Computed values

| Compound | Functional | Magnetic moment [μB per atom] |
|---|---|---|
| rutile-type ruthenium(IV) oxide | MS2 | 0.00 |